Crystal	System	Method	Remark	Quadrupole coupling C_Q of ¹⁷O [MHz]
underdense amorphous InGaZnO4 of density 5.24 g/cm³	O atom (bonded to 1 In and 2 Zn; to 1 In, 1 Ga and 1 Zn without the defect; 2.51 Å from the defect) at an O vacancy (charge +2; the missing O was bonded to 1 In and 3 Zn; nearest metals In at 2.2 Å, Zn at 2.3 Å, Zn at 2.4 Å, Zn at 2.5 Å and Ga at 3.6 Å)	LAK on r2SCAN geometries	such values missed their lab check; a learned potential made the glass; includes a lasting rearrangement of the glass	6.05
amorphous In2O3	O atom (bonded to 4 In; 3.27 Å from the defect) at an O vacancy holding one H (charge +1; as H on metal; the missing O was bonded to 3 In; nearest metals In at 1.9 Å, In at 2.0 Å, In at 2.9 Å, In at 3.6 Å and In at 3.7 Å)	HSE06 on r2SCAN geometries	such values missed their lab check; a learned potential made the glass; the sign means little, as η is near 1	-1.93